A two-dimensional structure of NbS2 was studied in rVV10, where its E_vac − E_F equals 5.45 eV.